First-principles data

Within GGA-PBE, rhombohedral CaCdF4 (space group R-3m) is found to have a formation energy of -3.06 eV/atom.

CoMoSi4 (space group Cmmm) was studied in GGA-PBEsol, where its formation energy equals -0.28 eV/atom.

orthorhombic Ba2ZrTiO6 (space group Pmm2) (started as Pm) was studied in MACE-MPA-0+D3(BJ) (machine-learned potential), where its formation energy equals -3.38 eV/atom.

Within GGA-PBE, tetragonal HfZrS4 (space group I41/a) is found to have a formation energy of -1.33 eV/atom.

tetragonal Sr2NbSnO6 (space group P4/mmm) was studied in TPSS (remark: doubtful: it includes the strain energy of another functional's geometry), where its formation energy equals -2.53 eV/atom.

Within GGA-PBE, tetragonal Cd7Sn (space group P4/mmm) is found to have a formation energy of 0.00 eV/atom.

rhombohedral SnBiScTe4 (space group R3m) was studied in rev-vdW-DF2, where its formation energy equals -0.59 eV/atom.

Within r²SCAN, monoclinic InGaAl2P4 (space group Cm) is found to have a formation energy of -0.58 eV/atom.

ZnIr (space group Pm-3m) was studied in PET-OMat-S (machine-learned potential), where its formation energy equals -0.12 eV/atom.

Within WC, rhombohedral BaMn4O8 (space group R-3m) is found to have a formation energy of -2.16 eV/atom.

Within GGA-PBEsol, tetragonal CuCsClI (space group P4/mmm) is found to have a formation energy of -0.52 eV/atom.

Within SevenNet-l3i5 (machine-learned potential), EuBi3 (space group P4/mmm) is found to have a formation energy of -0.48 eV/atom.

rhombohedral InGaAl2O6 (space group R3) was studied in PBE+D3(BJ) (remark: doubtful: it includes the strain energy of another functional's geometry), where its formation energy equals -2.36 eV/atom.

CaZn3O4 (space group Pmm2) was studied in RPBE, where its formation energy equals -1.74 eV/atom.

TiWPtAl (space group P4mm) was studied in TPSS, where its formation energy equals -0.44 eV/atom.

Within GGA-PBE, RbKMg2F6 (space group Fm-3m) is found to have a formation energy of -3.26 eV/atom.